Computed values

Q: What does GGA-PBEsol give for YCo$_{2}$Si$_{2}$ (space group I4/mmm)?
A: The density of states within about 0.4 eV of the Fermi energy is 0.598 states/eV per atom.

Task: estimate the MGGAC result for a $\mathrm{O_{N}}$ center in Zr$_{4}$BN$_{2}$ (space group Cmcm) (1 in every 12 substituted).
Answer: density of states within about 0.4 eV of the Fermi energy 0.362 states/eV per atom

Q: What does LDA give for a $\mathrm{Bi_{Ge}}$ center (site 2 of 2) in Zn$_{3}$Ga$_{2}$Ge$_{3}$N$_{8}$ (space group Cmm2) (1 in every 6 substituted) (remark: doubtful: it includes the strain energy of another functional's geometry)?
A: The ΔE$_{sub}$ is 3.82 eV.

Task: estimate the PET-OMat-S (machine-learned potential) result for a (110) slab of calcium molybdate (space group I4$_{1}$/amd) (t$_{film}$ = 7.8 Å).
Answer: surface energy σ 0.46 J/m²

Task: estimate the r²SCAN result for a $\mathrm{V_{Nb}}^{0}$ center in TiNbCo$_{5}$Al (space group P4/mmm) (supercell size: 32 atoms, reference: pure elements).
Answer: formation enthalpy 3.50 eV

Q: What does r²SCAN give for Ta5Nb2Ni6 (space group R-3m)?
A: The formation enthalpy is -0.26 eV/atom.

Q: What does HSE06 give for Cu2MoTe4 (space group P-42m)?
A: The calculated band gap E$_{g}$ is 0.69 eV.

Task: estimate the r²SCAN+rVV10 result for a $\mathrm{Mo_{i}}^{0}$ center in ordered W$_{0.5}$Mo$_{0.5}$S$_{1.5}$Te$_{0.5}$ (space group R3m) (supercell size: 24 atoms, reference: pure elements).
Answer: formation enthalpy 3.36 eV

Task: estimate the GGA-PBEsol result for a (001) slab of cubic barium disilicide (t$_{film}$ = 8.3 Å).
Answer: workfunction 3.38 eV

Task: estimate the r²SCAN+SOC result for a $\mathrm{Cd_{Ga}}$ center (next to 1 Ga, 5 Hf and 3 Zn) in Hf$_{3}$ZnGa$_{3}$ (space group C2/m) (1 in every 18 substituted) (remark: doubtful: it includes the strain energy of another functional's geometry).
Answer: ΔE$_{sub}$ 1.34 eV

Q: What does GGA-PBEsol give for neutral antisite vanadium on the Ge sublattice in V$_{6}$WGe (space group Pm-3) (supercell size: 32 atoms, reference: pure elements)?
A: The formation enthalpy is 1.64 eV.

Task: estimate the r²SCAN+SOC result for CsUAuSe$_{3}$ (space group Cmcm).
Answer: total magnetic moment per atom 0.32 μ_B/atom